| crystal | space group | case | theory | remark | net spin magnetization integrated over the cell [Bohr magnetons] | max. atomic spin moment ms [Bohr magnetons] |
|---|---|---|---|---|---|---|
| monoclinic LaYNb2O8 | No. 5 | neutral yttrium self-interstitial (Y_i), 24 atoms per supercell | r²SCAN | doubtful | 0.001 | 0.001 |
| Al2PAs | Pm | S substituting for P (site 1 of 3), 16.7% S | AM05 | doubtful | 0.401 | 0.015 |
| trigonal ordered Ge0.25Si0.75 | No. 156 | arsenic-on-germanium substitution (As_Ge) (next to 1 Ge and 3 Si), 1/9 substitution | PBE | doubtful | 0.307 | 0.014 |
| CuPt-ordered Ga0.5Al0.5As | No. 160 | neutral vacant arsenic site (Va_As) (next to 1 Al and 3 Ga), 64 atoms per supercell | r²SCAN | doubtful | 0.500 | 0.037 |
| tetragonal Li2PdH4 | No. 139 | neutral vacant hydrogen site (Va_H), 28 atoms per supercell | revTPSS | - | 0.968 | 0.340 |
| tetrataenite (NiFe) | - | neutral vacant iron site (Va_Fe), 32 atoms per supercell | HSE06 | - | 56.11 | 3.349 |
| BaAgBi | P63/mmc | neutral H interstitial, 24-atom cell | PBEsol | doubtful | 0.289 | 0.033 |
| Ruddlesden–Popper Sr3Ti2O7 | - | nitrogen-on-oxygen substitution (N_O) (site 3 of 3), dopant: N, 14.3% | PBE | - | 1 | 0.567 |